Simulation summary

amorphous SiO2 with 4.1 OH per nm², reaction O-[C3H9Si]* + Cu(hfac)2 → O-Cu(hfac)* + [C3H9Si]hfac (Cu(hfac)2 = bis(hexafluoroacetylacetonato)copper) at a full inhibitor layer of (dimethylamino)trimethylsilane (bound by SiMe3(NMe2) + H* → SiC3H9* + C2H7N; 2.8 per nm²), less one molecule per cell,, 1.45 nm² cell; r²SCAN+rVV10 (remark: not checked against measurements; from a constrained structure, not a true saddle; one patch of a glass that a learned potential made; the slab has a lower form); transition-state energy (relative to the separated reactants): 1.09 eV; activation barrier (from the adsorbed state): 2.10 eV